Computed values

Compound & Space group & System & Theory & Surface energy γ [J/m2] \\
\hline
ReZrN$_{2}$ & Pnma & (111) surface & PBEsol & 1.65 \\